{"formula": "Pd₁₄PtBi", "sg": "Amm2", "xc": "r2SCAN meta-GGA", "ωp [eV]": 3.04, "root-mean-square Fermi velocity [×10⁵ m/s]": 2.00, "product of electrical resistivity ρ and carrier mean free path λ [×10⁻¹⁶ Ω m²]": 13.0, "smallest principal plasma frequency [eV]": 2.45, "maximum Drude plasma frequency [eV]": 3.40, "resistivity scaling figure of merit ρλ for the best axis [×10⁻¹⁶ Ω m²]": 10.6}